Simulation summary

According to r2SCAN+rVV10 with HSE06 band edges, PdCoO2(0001) [R-3m]/SrCO3(100) [Pnma] (remark: this method failed a lab check: a barrier's change between two metals on one substrate) has an n-type Schottky barrier height of 2.75 eV and a p-type Schottky barrier height of 3.65 eV.
According to r2SCAN+rVV10 with HSE06 band edges, Ti2AlC(0001) [P63/mmc]/YVO4(110) [I41/amd] (remark: this method failed a lab check: a barrier's change between two metals on one substrate) has an n-type Schottky barrier height of 0.49 eV and a p-type Schottky barrier height of 3.96 eV.
According to r2SCAN with HSE06 band edges, a film of Ag3In on 3C-SiC(100) (remark: this method failed its lab check) has an n-type Schottky barrier height of 0.36 eV and a p-type Schottky barrier height of 1.87 eV.
At the r2SCAN+rVV10 with HSE06 band edges level, the interface between Ru(0001) and YTaO4(−111) shows an n-type Schottky barrier height of 1.96 eV.
According to r2SCAN with HSE06 band edges, a film of Pd2Ge on AlAs(110) (remark: this method failed a lab check: a barrier's change between two contacts on one III–V crystal; this method failed a lab check: a barrier's change between two nitrides or other such compounds on Si or Ge) has an n-type Schottky barrier height of 1.01 eV and a p-type Schottky barrier height of 0.98 eV.
According to r2SCAN+rVV10 with HSE06 band edges, NbN(10-11) [P-6m2]/SiO2(100) [P41212] (remark: this method failed a lab check: a barrier's change between two metals on one substrate) has an n-type Schottky barrier height of 2.68 eV and a p-type Schottky barrier height of 4.88 eV.
At the r2SCAN with HSE06 band edges level, a film of Ta3Sn on Si(111) (remark: this method failed its lab check) shows an n-type Schottky barrier height of 0.37 eV and a p-type Schottky barrier height of 0.75 eV.
According to r2SCAN with HSE06 band edges, a film of Sc3Si5 on Si(110), with interfacial Ti (remark: this method failed its lab check) has an n-type Schottky barrier height of 0.57 eV and a p-type Schottky barrier height of 0.55 eV.
At the r2SCAN with HSE06 band edges level, a film of GdB6 on In2AsP(001) (remark: this method failed its lab check; 4f levels left out) shows an n-type Schottky barrier height of -0.29 eV and a p-type Schottky barrier height of 1.04 eV.
According to r2SCAN with HSE06 band edges, VRh3 on GaSb(110) (remark: this method failed its lab check) has an n-type Schottky barrier height of 0.40 eV and a p-type Schottky barrier height of 0.14 eV.
According to r2SCAN+rVV10 with HSE06 band edges, Ru4Si3(010) [Pnma]/Mg4Nb2O9(0001) [P-3c1] (remark: this method failed a lab check: a barrier's change between two metals on one substrate) has an n-type Schottky barrier height of 2.46 eV and a p-type Schottky barrier height of 2.78 eV.
At the r2SCAN+rVV10 with HSE06 band edges level, YSi2(11-20) [P6/mmm]/HgF2(111) [Fm-3m] (remark: this method failed a lab check: a barrier's change between two metals on one substrate) shows an n-type Schottky barrier height of -0.17 eV and a p-type Schottky barrier height of 2.65 eV.
According to r2SCAN+rVV10 with HSE06 band edges, CoAl(110) on BaO(110) (rock salt structure) has an n-type Schottky barrier height of 0.70 eV.
At the DFT-r2SCAN level, TiSi(001)/Si(111) interface with B substituted for Si (impurity sheet density 1.95×10¹⁴ cm⁻²) (remark: another sort of site lies lower; a lone dopant may differ; an idealized interface; this method failed its lab check) shows an n-type Schottky barrier height of 0.65 eV and a hole Schottky barrier height of 0.12 eV.
At the r2SCAN with HSE06 band edges level, CoGa3 on Si(001) (remark: this method failed its lab check) shows an n-type Schottky barrier height of 0.46 eV and a p-type Schottky barrier height of 0.66 eV.
At the r2SCAN+rVV10 with HSE06 band edges level, the interface between Pb(001) and LaAlO3(10−10) shows an n-type Schottky barrier height of 1.53 eV.
According to r2SCAN with HSE06 band edges, a film of NbRh on InGaAs2(001) (remark: this method failed its lab check) has an n-type Schottky barrier height of -0.04 eV and a p-type Schottky barrier height of 0.56 eV.
According to r2SCAN with HSE06 band edges, a film of CoAl on InAlAs2(110) (remark: this method failed a lab check: a barrier's change between two contacts on one III–V crystal; this method failed a lab check: a barrier's change between two nitrides or other such compounds on Si or Ge) has an n-type Schottky barrier height of 0.52 eV and a p-type Schottky barrier height of 0.84 eV.
According to r2SCAN with hybrid band edges, a film of a-Si0.6Zr0.4O2 on InAlAs2 (remark: a learned potential made the glass; this method failed its lab check) has a conduction band offset (Si0.6Zr0.4O2 relative to InAlAs2) of 2.456 eV and a valence band offset (hole barrier) of 3.929 eV.
According to r2SCAN with HSE06 band edges, MoIr on GaSb(001) (remark: this method failed its lab check) has an n-type Schottky barrier height of 0.43 eV and a p-type Schottky barrier height of 0.11 eV.
At the r2SCAN+rVV10 with HSE06 band edges level, monolayer MoSSe (S side down) on Ru(0001) (remark: this method failed a lab check: a barrier's change between two contacts, against spectra) shows an n-type Schottky barrier height of 0.66 eV and a p-type Schottky barrier height of 1.288 eV.
According to r2SCAN+rVV10 with HSE06 band edges, the interface between Ir(001) and BaWO4(001) has an n-type Schottky barrier height of 2.31 eV.
At the r2SCAN with HSE06 band edges level, a film of NbSn2 on Ge(100) (remark: this method failed its lab check) shows an n-type Schottky barrier height of 0.71 eV and a p-type Schottky barrier height of -0.06 eV.
At the r2SCAN+rVV10 with HSE06 band edges level, Ag(111) on BaO-ended BaZrO3(001) (cubic perovskite structure) shows an n-type Schottky barrier height of 2.53 eV.